First-principles data

Ga$_{4}$Al$_{3}$N$_{3}$Sb$_{4}$ (R3m, rhombohedral) by HSE => calculated band gap E$_{g}$ 0.00 eV
Sc$_{4}$Al$_{3}$InO$_{12}$ (P$\bar{1}$, triclinic) by r²SCAN => calculated band gap E$_{g}$ 5.04 eV
RuCo4Al5 (P4/mmm) by HSE => calculated band gap E$_{g}$ 0.00 eV
ordered Ga$_{0.75}$Al$_{0.25}$As (Amm2, orthorhombic) by HSE => calculated band gap E$_{g}$ 1.51 eV [experiment: Ga0.75Al0.25As (alloy, F-43m): band gap = 1.81 eV (film, 300 K, direct, reflectivity)]
Cs$_{4}$TlI$_{4}$Cl (I4, tetragonal), +1.6% axial strain along [100] at fixed cross-section by DD-RSH-CAM => calculated band gap E$_{g}$ 6.20 eV
LuFeO$_{3}$ (R$\bar{3}$c, rhombohedral) by HSE12s (remark: doubtful) => calculated band gap E$_{g}$ 3.13 eV [experiment: LuFeO3 (orthorhombic perovskite, Pnma): optical gap = 2.06 eV (powder, UV-visible absorbance)]
tetragonal zircon BiVO4 (I41/amd) by DD-PBE0 => calculated band gap E$_{g}$ 3.82 eV
Sr$_{4}$GeTeI$_{2}$ (P2/m, monoclinic) by HSE => calculated band gap E$_{g}$ 0.69 eV
MoRuAl (I4mm) by HSE => calculated band gap E$_{g}$ 0.00 eV
Ga5N2AsSb2 (Cm) by HSE => calculated band gap E$_{g}$ 0.00 eV
WGeSi (F222) by HISS => calculated band gap E$_{g}$ 0.00 eV
half-Heusler TiPtGe (F-43m), -1.6% biaxial strain in the (001) plane by GW (G₀W₀@PBE) => calculated band gap E$_{g}$ 1.22 eV
Pb$_{3}$CdSe$_{2}$Te$_{2}$ (R3m, rhombohedral) by HSE => calculated band gap E$_{g}$ 1.01 eV
InAl$_{3}$P$_{2}$As$_{2}$ (P$\bar{4}$m2, tetragonal), +2% axial strain along [110] at fixed cross-section by HSE => calculated band gap E$_{g}$ 2.02 eV
YInCu2O4 (P-3m1), 1 + 1 superlattice by LDA+U => calculated band gap E$_{g}$ 0.84 eV
Ba$_{2}$Ag$_{2}$PAs (Amm2, orthorhombic) by HSE => calculated band gap E$_{g}$ 0.79 eV